Computed values

amorphous Mo52Ta26Si22 by DFT (r2SCAN) (remark: a learned potential made the glass; this method failed its lab check) → total thermal conductivity (600 K) 10.1 W/(m K)